Calculated properties

r2SCAN with HSE06 band edges run on Zn4SeS3 (space group No. 215), Sc_Zn, alloy with an ordered atomic arrangement (remark: a further charge may be stable; this method missed its lab check) finished: most positive stable charge state = 1 e, minimum stable charge state = 0.00 e
r2SCAN meta-GGA run on amorphous indium-zinc oxide (2:1 In:Zn), Zn atom (bonded to 4 O; 2.95 Å from the defect) at interstitial H (charge -1; as a hydroxyl; nearest metals Zn at 2.5 Å, Zn at 2.6 Å, Zn at 2.6 Å, In at 2.7 Å and In at 2.8 Å) (remark: such values missed their lab check; a learned potential made the glass; it may ionize in a larger cell; metals trap two of the electrons, and in HSE06 such forms are almost never as stable as charge +1; the sign means little, as η is near 1) finished: ⁶⁷Zn quadrupolar coupling constant C_Q = -20.2 MHz, electric field gradient asymmetry parameter = 0.99
RPBE on r2SCAN+rVV10 geometries run on a shorted capacitor of wurtzite AlN (0001) between Pt(111) electrodes, 8 cation planes thick, fcc Pt strained to fit the film, abrupt single-domain model, with 2/3 N added for each outermost cation at its top interface (remark: not checked against measurements; an electrode reconstructed; such voltages were far off in lab checks, mostly with the wrong sign) finished: built-in potential at zero displacement field (top minus bottom electron barrier) = 0.05 V
r2SCAN + T-matrix and Boltzmann transport run on diamond-cubic Ge (space group Fd-3m), Er on Ge's site, charge +1, Er relaxed off the site, no free-carrier scattering (remark: this method missed its lab check on dopants that give free carriers; rough, as its electronic state depends on the k-points; sensitive to a small gap between the defect's levels; its structure depends on the supercell's size) finished: defect concentration giving Δκ_L/κ_L,0 = −10% at room temperature = 2.4e+18 per cm³, defect concentration giving Δκ_L/κ_L,0 = −50% at room temperature = 5.1e+19 per cm³
r2SCAN with semicore states run on amorphous gallium-zinc oxide (5:1 Ga:Zn), Zn atom (bonded to 3 O at 1.88 to 1.92 Å), melt-quench model no. 4, without defects (remark: such values missed their lab check; a learned potential made the glass) finished: ⁶⁷Zn quadrupolar coupling constant C_Q = 50.7 MHz
binary-encounter-Bethe (BEB) theory on G0W0 levels//ωB97X-D3(BJ) run on gaseous CHF2CF2CHF2, name: 1,1,2,2,3,3-hexafluoropropane (remark: not checked against measurements) finished: total electron-impact ionization cross section at 15 eV = 0.0956 Å², total electron-impact ionization cross section at 20 eV = 1.30 Å², total electron-impact ionization cross section at 30 eV = 4.93 Å², total electron-impact ionization cross section at 50 eV = 9.21 Å², total electron-impact ionization cross section at 70 eV = 11.1 Å², total electron-impact ionization cross section at 100 eV = 12.0 Å²
rev-vdW-DF2 run on (101) surface of α-cristobalite SiO2 with 4.9 Q³ silanols/nm², band of the skeletal bend at C bonded to O and Ru (mixed with the skeletal bend at Ru bonded to two C and three O; torsion of OH bonded to Si; the lower in wavenumber of 2 such; one mode per cell) at the reacting site after the step O-Ru(C5H5)(CO)2* + H2O → O-Ru(OH)(CO)2* + CpH (earlier: RuCpEt(CO)2 binds at O-H and loses Et as C2H6), lateral cell size 1.6 nm² (remark: not checked against measurements; the product may have lower forms; less sure, as it couples to atoms that were held) finished: infrared band strength per cell for out-of-plane polarisation = 3.0 km/mol
r2SCAN on HSE06 geometries run on w-aluminum nitride, Mg_Al-Ti_Al associate, charge +1, spin 1/2, about Cs symmetry, nucleus: N with 4 Al at 1.89 to 1.90 Å, 2.9 Å from the atom with the most spin, mean of 2 alike (remark: in a test radical the isotropic part was over 25% off the all-electron value) finished: ¹⁴N isotropic hyperfine coupling constant = 3.70 MHz, nitrogen-14 anisotropic hyperfine parameter (A∥ − a)/2 = 3.45 MHz
r2SCAN meta-GGA run on amorphous In-Zn oxide (In:Zn = 1:5), O atom (bonded to 4 Zn; 2.67 Å from the defect) at an O vacancy holding two H (charge +2; as one H on metal and a hydroxyl; the missing O was bonded to 4 Zn; nearest metals Zn at 1.9 Å, Zn at 2.0 Å, Zn at 2.2 Å, Zn at 2.4 Å and Zn at 2.7 Å) (remark: not checked against measurements; a learned potential made the glass; without the cell's charged background, about 0.2 eV higher per unit of positive charge; with the core hole its sign may differ) finished: initial-state chemical shift of the O 1s binding energy from its mean in the defect-free film = -0.01 eV, initial-state chemical shift of the O 1s XPS binding energy from the same atom's defect-free value = 0.17 eV
HSE06 hybrid DFT run on monoclinic As2Se3 (space group P21/c), interstitial Ar (remark: the carriers may be the host's own; a lower state may be missing; the guest may have taken a host atom's site; this method missed its lab check) finished: E(2+/0) - E_VBM = 0.37 eV, E_CBM - E(2+/0) = 1.67 eV
DD-PBE0 on HSE06 geometries run on wurtzite gallium nitride, Ca_Ga-Cd_Ga associate, q = +1, S = 3/2, approximately C1 symmetry (remark: a state with opposed spins is lower; the ground state is unsure) finished: total spin-up minus spin-down population of the Ca atoms = 0.07 electrons, total spin-up minus spin-down population of the Cd atoms = 0.06 electrons, total spin-up minus spin-down population of the Ga atoms = -0.06 electrons, total spin-up minus spin-down population of the N atoms = 2.93 electrons
r2SCAN meta-GGA run on Sc located at the Σ7 (321)[-111] symmetrical tilt grain boundary in body-centred cubic Mo, Mo substitutional site, 0.8 Å off the boundary plane, 1 solute/0.93 nm² (remark: this method missed its lab check) finished: solute segregation energy, referenced to a substitutional site in bulk Mo (negative values favour segregation) = -0.12 eV
ωB97M-V/SMD//B3LYP-D4 run on the aqueous oxidation of the In-P bond of In(OH)2(H2O)-PH2 (a cluster model of InP) by H2O2, 3 further explicit waters, etchant at 1 mol/L, multistep oxidation (remark: this method missed its lab check; the change with temperature is unreliable; B3LYP-D4 and ωB97M-V disagree, so the saddle may be misplaced; probably too high, as this functional overestimates saddles with a long O-O bond; the metal has fewer neighbors than in many solids, so may react far more easily than its film; the metal may hold too few waters; ωB97M-V's barriers on metals are below measured ones) finished: decadic logarithm of the Eyring–Polanyi rate per bond in s⁻¹ at 80 °C with etchant at 1 mol dm⁻³ = -5.3
r2SCAN meta-GGA run on monoclinic hafnia (space group No. 14), Zr_Hf-Li_i associate, charge state +1 finished: Bader charge on a single O atom at 3.9 Å from the defect centre = -1.35 e, Bader charge on a single O atom at 4.0 Å from the defect centre = -1.29 e, Bader charge on a single O atom at 4.8 Å from the defect centre = -1.35 e, Bader charge on a single O atom at 5.1 Å from the defect centre = -1.34 e
HSE06 hybrid DFT run on rhombohedral Bi2Te3 (space group R-3m), Pd on Bi's site (remark: this method missed its lab check) finished: most positive stable charge state = 1 e
ωB97M-V//ωB97X-D3(BJ) run on entrance-channel complex of the gas-phase MoI4 + CH3OH → Mo(CH3O)I3 + HI protolysis, in the S = 1 spin state (remark: not checked against measurements) finished: enthalpy relative to the separated reactants at 298 K = -64.0 kJ/mol
r2SCAN on HSE06 geometries run on IGZO (space group No. 10), W_In-v_In associate, Ga and Zn ordered in rows, charge +1, spin 1/2, on the In site with 6 O at a mean 2.19 Å and the In site with 6 O at a mean 2.19 Å, about C1 symmetry, nucleus: In with 6 O at 2.07 to 2.47 Å, 4.05 Å from the atom with the most spin finished: C_Q(¹¹⁵In) = -233 MHz, Voronoi atomic spin population ρ = 0.000 electrons
HSE06 hybrid DFT run on near-interfacial nitrogen vacancy in the Al2SiO5/GaN(0001) system, 0.8 Å into the GaN from interface 2, the N face, (000-1), of GaN against Al2SiO5, at a site bonded to 3 Ga + 1 Si, Fermi level at the VBM of GaN, against N2 molecules (remark: one site in one model; not checked against measurements) finished: E^f (q = -1) = 6.59 eV, E^f (q = -2) = 10.81 eV
optB88-vdW//rev-vdW-DF2 run on CH3CCHC(CH3)O on the (001) face of Al/Cu-terminated η2-CuAl in the b < c < a setting (remark: the same calculation in rev-vdW-DF2 missed its lab check) finished: reaction energy to form it from the gases CH4, H2O and H2 = 3.45 eV
non-spin-polarized r2SCAN+rVV10//rev-vdW-DF2 in VASP run on reaction cyclo[CH(SiI)CHCHCHCH]* → cyclo[CH(Si)CHCHCHCH]* + I* on ScSi(010) (remark: the same calculation in rev-vdW-DF2 missed its lab check; these minima needn't be the lowest) finished: ΔE‡_fwd relative to the local minimum adjoining the TS on the reactant side = 0.018 eV, transition-state energy relative to the local minimum just after it on the reaction path = 1.914 eV
r2SCAN on r2SCAN+rVV10 geometries run on In2O3(111) (bixbyite, hydroxylated, bridging OH: 3.4 nm⁻²), C atom (in C2H5O; bonded to 3 H and C) of the adsorbed product of the step OH* + EtOH → OEt* + H2O, adsorbed at an areal density of 0.56/nm² (remark: the product may have lower forms) finished: ground-state Bader charge of C = 0.02 e, final-state Bader charge of C, including the core-hole charge = -1.10 e, adsorbate Bader electron gain in the core-hole state (overstates charge transfer) = 0.14
RPBE run on diffusion of the pair of substitutional C and a vacancy on Si sites in bulk C11b WSi2 (remark: not checked against measurements) finished: migration barrier E_m = 1.78 eV
HISS run on Si dangling bond (backed by three O) with added S near the interface of SiO2 on Si0.75Ge0.25(110) strained to Si, 4.3 angstroms inside the SiO2 (amorphous) from interface 2 (remark: one site in one model; a lower structure may be missing; the same calculation in HSE06 missed its lab check) finished: defect transition level (0/-1) above E_V of Si0.75Ge0.25 = 0.65 eV
rev-vdW-DF2//r2SCAN+rVV10 run on fluorinated m-HfO2(-111) with 18.3 F/nm², reaction Hf(HCOO)2* + 2 F* → Hf vacancy + HfF2(HCOO)2(g) at a top Hf atom (originally bonded to 6 F; already out on the surface, 6.3 Å from its lattice site), 1.31 nm² cell of a rebuilt version of the surface (remark: not checked against measurements; includes a rearrangement of the surface; the surface has many rebuilt forms, and lower ones may exist; the surface is metastable, as it has a lower form) finished: desorption energy (E_des) of the etch product = 2.78 eV